DFT results

According to PBE0-D3(BJ)//ωB97X-D3(BJ), the gas-phase dissociative ionization e⁻ + MoCp(CO)2(NO) → MoCp(CO)2⁺ + NO + 2 e⁻ (remark: not checked against measurements; a ground state's spin is unsure) has an E_th (thermochemical, 0 K) of 10.37 eV.

At the CCSD(T)//ωB97X-D3(BJ) level, the electron-induced dipolar dissociation of gaseous La(OH)₂ into La(OH)⁺ and OH⁻ (remark: not checked against measurements) shows an E_th (thermochemical, 0 K) of 8.84 eV.

According to PBE0-D3(BJ)//ωB97X-D3(BJ), the gas-phase ion-pair formation e⁻ + MoCl(OEt) → MoCl⁻ + OEt⁺ (rearranged) + e⁻ (remark: not checked against measurements; a ground state's spin is unsure) has an E_th (thermochemical, 0 K) of 8.68 eV.

At the ωB97M-V//ωB97X-D3(BJ) level, the gas-phase dissociative ionization e⁻ + Zn(SiCl3)Cl → ZnCl + SiCl3⁺ + 2 e⁻ (remark: not checked against measurements) shows an E_th (thermochemical, 0 K) of 10.87 eV.

According to PBE0-D3(BJ)//ωB97X-D3(BJ), the gas-phase dissociative ionization e⁻ + SnH(OMe)3 → SnH(OMe)2⁺ + OCH3 + 2 e⁻ (remark: not checked against measurements) has an E_th (thermochemical, 0 K) of 10.40 eV.

According to PBE0-D3(BJ)//ωB97X-D3(BJ), the gas-phase ion-pair formation e⁻ + MoO(NMe2)2 → Mo(NMe2)2⁺ + O⁻ + e⁻ (remark: not checked against measurements) has an E_th (thermochemical, 0 K) of 10.83 eV.

According to CCSD(T)//ωB97X-D3(BJ), dissociative electron attachment to gas-phase ReO₂F yielding F⁻ and ReO₂ (remark: not checked against measurements; some of this molecule's thresholds have a large triples correction) has an E_th (thermochemical, 0 K) of 2.69 eV.

According to B2GP-PLYP-D3(BJ)//ωB97X-D3(BJ), the gas-phase dissociative ionization e⁻ + RuCpEt(CO) → RuCp(CO)⁺ + C2H5 + 2 e⁻ (remark: not checked against measurements) has an E_th (thermochemical, 0 K) of 9.55 eV.